According to PET-OMat-S (machine-learned potential), Nb2CrMn in Fm-3m has a VRH shear modulus G of 72.25 GPa, an aggregate Young's modulus Y (VRH) of 193.6 GPa, a C11 of 346.5 GPa, a C12 of 128.0 GPa, a C44 of 54.47 GPa and a Poisson's ratio (Voigt–Reuss–Hill average) of 0.339.
At the PBEsol level, monoclinic InGa₂BAs₃P in Cm shows a VRH shear modulus G of 44.04 GPa, an aggregate Young's modulus Y (VRH) of 110.6 GPa, a Γ-point frequency of the computational cell's topmost phonon branch of 614.2 cm-1, an excess enthalpy over a mechanical mixture of Cm InGa₂BAs₄ and Cm InGa₂BP₄ of 9.154 meV per atom, a Poisson's ratio (Voigt–Reuss–Hill average) of 0.256 and an empirically predicted hardness H_V of 6.650 GPa.